Compound & Case & Theory & Remark & Result \\
\hline
Al substituting for Si at the coincidence interface of tetragonal MoSi2(110) with Si-terminated 3C-SiC(111) & substituting on the most compressed Si site, one solute atom per 0.71 nm², matched at 4:9 surface cells, rotated by 0.1°, SiC strained by -2% and -2.3% & r2SCAN & not checked against measurements; an idealized interface, with no sites tried inside the SiC & segregation energy relative to a substitutional site in bulk MoSi2 (negative = favorable segregation) 0.53 eV \\
B in place of Si at the coincidence heterointerface of tetragonal MoSi2(110) and TiN(001) & substituting on the most compressed Si site, one solute atom per 1.06 nm², matched at 6:12 surface cells, rotated by 1.7°, TiN strained by 2.7% and -3.8% & r2SCAN & not checked against measurements; an idealized interface, with no sites tried inside the TiN & segregation energy relative to a substitutional site in bulk MoSi2 (negative = favorable segregation) -0.07 eV \\
Ru on the Mo site at the (112)[1-10] symmetric tilt grain boundary in C11b MoSi2 & replacing the least crowded molybdenum atom, one solute atom for every 0.82 nm² & r2SCAN & not checked against measurements & segregation energy relative to a substitutional site in bulk MoSi2 (negative = favorable segregation) 0.25 eV \\
P substituting for Mo at the coincidence interface of tetragonal MoSi2(110) with O-terminated α-quartz SiO2(0001) & solute replacing Mo, d = 0.5 Å from the interface plane, solute density 1/1.59 nm⁻², coincidence cell 9:7, twist 19°, ε(SiO2) = 4.4%, 4% & r2SCAN & not checked against measurements; an idealized interface, with no sites tried inside the SiO2; the partner has distorted & segregation energy relative to a substitutional site in bulk MoSi2 (negative = favorable segregation) -5.77 eV \\
Si substituting for Mo at the coincidence interface of tetragonal MoSi2(110) with bcc Ta(110) & one antisite atom per 1.06 nm², matched at 3:7 surface cells, rotated by 24.7°, Ta strained by 1.4% and -3.1% & r2SCAN & not checked against measurements; an idealized interface, with no sites tried inside the Ta & ΔE_seg for the lowest-energy segregation site, bulk MoSi2 substitutional reference (negative = attractive) -3.04 eV \\
Si replacing Mo at the coincidence heterointerface of the tetragonal polymorph of MoSi2, (110) face, and the Ta-terminated (0001) face of WC-prototype TaN & substituting on the most compressed Mo site, antisite coverage 1 atom/0.71 nm², coincidence of 4:9 surface cells, twist angle 0.1°, in-plane strain in TaN of 2.8% and 2.5% & r2SCAN & not checked against measurements; an idealized interface, with no sites tried inside the TaN & segregation energy relative to a substitutional site in bulk MoSi2 (negative = favorable segregation) -0.11 eV \\